| Formula | Case | Theory | Remark | Result |
|---|---|---|---|---|
| bare (111)-oriented copper surface | ordered monolayer of the carboxylic acid C9H18O2 (R-COOH → RCOO* + ½ H2, R = octyl) | optB88-vdW on rev-vdW-DF2 geometries | this kind of calculation missed its lab check | packing density with the lowest energy per molecule among 3.64, 4.55 and 5.21 4.55 molecules/nm² |
| bare (001)-oriented monoclinic HfO2 surface | ordered monolayer of the sulfonic acid C4H10O3S (R-SO3H → RSO3* + H*, R = butyl, H* on a surface anion) | r2SCAN+rVV10 on rev-vdW-DF2 geometries | this kind of calculation missed its lab check; at one density or more, includes a rearrangement of the surface | most favorable packing density by energy per molecule (2.53 or 3.79) 2.53 molecules/nm² |
| bare (0001)-oriented α-Al2O3 substrate | ordered monolayer of the carboxylic acid C12H24O2 (R-COOH → RCOO* + H*, R = undecyl, H* on a surface anion) | rev-vdW-DF2 | this kind of calculation missed its lab check | packing density with the lowest energy per molecule among 2.56, 3.41 and 5.11 3.41 molecules/nm² |
| bare (0001)-oriented ruthenium surface | ordered monolayer of the thiol C11H22S (R-SH → RS* + ½ H2, R = undec-10-enyl) | optB88-vdW on rev-vdW-DF2 geometries | this kind of calculation missed its lab check | packing density with the lowest energy per molecule among 3.97, 4.54 and 5.29 4.54 molecules/nm² |